Simulation summary

C15 TiCr2, indium-on-chromium substitution, 1 out of 16 | DFT-r2SCAN | unit-cell parameter a 6.885 Å | average distance from the impurity site to the 6 nearest atoms 2.585 Å | per-atom volume change ΔV/V_0 3.377 %
Ba2N (R-3m), (10-11) facet, d_slab = 10.1 Å | SOGGA | WF 2.02 eV
Pd4Au5 (I4/mmm), (100) surface, 4.3 Å film | DFT-PBEsol (remark: doubtful) | density of states within about 0.2 eV of the Fermi energy 1.003 states/eV per atom
InGa3Al2N6 (P31m), (10-10) facet, d_slab = 14.5 Å | r2SCAN+rVV10 | E_vac − E_CBM 3.85 eV
RbK2SbBr6 (R3) | r2SCAN+D3(BJ)-ATM | calculated widest DOS gap near the Fermi level E_F 3.450 eV | calculated occupied-unoccupied gap 3.450 eV
LaTiAlGe2 (I-4m2) | vdW-DF3-opt2 | density of states within about 0.4 eV of the Fermi energy 0.777 states/eV per atom
BaSbAs (P21/m), La substituting for Ba, 1 in 8 | DFT-PBEsol | substitution energy E_sub -0.44 eV
TiMoS2Se2 (Pm) | GFN1-xTB (tight binding) | density of states within about 0.4 eV of the Fermi energy 0.439 states/eV per atom